We ran GGA-PBEsol on ScSi₂NbO₈ (I-4, no. 82) and found that its lowest optical phonon at the zone centre (negative if imaginary) is 214.2 cm⁻¹, its mean electronic relative permittivity is 5.145, its mean lattice thermal conductivity at 300 K is 11.24 W/(m K), its lattice thermal conductivity across the c axis at 300 K is 12.87 W/(m K), its lattice thermal conductivity along the c axis at 300 K is 7.981 W/(m K) and its mean lattice thermal conductivity at 300 K with a single isotope of each element is 11.26 W/(m K).
We ran GW (G₀W₀@HSE06) on PdPbF₆ (palladium lead fluoride) (R-3, no. 148) and found that its computed band gap is 5.29 eV.
We ran MACE-MPA-0 (machine-learned potential) on ZrPdSi (zirconium palladium silicide) (P-62m, no. 189) (remark: without LO-TO splitting) and found that its highest zone-center phonon frequency is 318 cm-1.
We ran r2SCAN meta-GGA on MgCd2SeTe2 (Cm) (at 2 GPa) (remark: without LO-TO splitting) and found that its highest zone-center phonon frequency is 300 cm-1.
When Ca₂BeSbBi (Cmc2₁, no. 36) is calculated with GGA-PBEsol, the shear modulus (Hill average) is 25.94 GPa, the Young's modulus (Hill average) is 64.34 GPa, the Poisson's ratio (Hill average) is 0.240, the longitudinal speed of sound in a polycrystal is 3.783 km/s and the transverse speed of sound in a polycrystal is 2.213 km/s.
We ran DFT-LDA on intermetallic Ba₂Ir₂Zn (Immm, no. 71) and found that its volume is 23.4 Å³/atom.
We ran WC on KNaCdS₂ (potassium sodium cadmium sulfide) (I-4m2, no. 119) and found that its mean electron effective mass is 0.23 m_e.
When NaGeAs (R3m, no. 160) is calculated with N12, the formation energy is -0.22 eV/atom.
We ran r2SCAN meta-GGA on In₂SeBr₄ (I4/mmm, no. 139) and found that its lowest optical phonon at the zone centre (negative if imaginary) is 24.87 cm⁻¹.
We ran HSE06 hybrid DFT on CuSn₂GaO₄ (copper tin gallium oxide) (C2/m, no. 12) (+1% [001] uniaxial strain) and found that its longest distance from Ga to its first shell of neighbours is 2.094 Å and its mean transverse strain is -0.097 %.
When ordered Ga₀.₅Al₀.₅N (R-3m, no. 166) (P = 1.5 GPa) is calculated with GGA-PBEsol, the volume is 8.8 Å³/atom.
When Nb₄SiCN₂ (Pmm2, no. 25) is calculated with GGA-PBEsol, the formation energy is -0.52 eV/atom.